At the r2SCAN with half a core hole level, an O atom (neighbours Ga at 1.92 Å (which has 4 O), In at 2.19 Å (5 O), In at 2.23 Å (5 O), Zn at 2.23 Å (4 O); 3.85 Å from the defect) at an O vacancy (charge 0; the missing O was bonded to 2 Ga and 1 Zn; nearest metals Ga at 2.1 Å, Ga at 2.4 Å, Zn at 2.6 Å, In at 3.6 Å and In at 3.6 Å) in low-density amorphous InGaZnO4 (4.75 g/cm³) (remark: such values missed their lab check; a learned potential made the glass) shows an O K-edge XANES onset shift (same atom, with defect minus without) of 0.06 eV and an O K-edge NEXAFS centroid shift referenced to the same atom without the defect of -0.01 eV.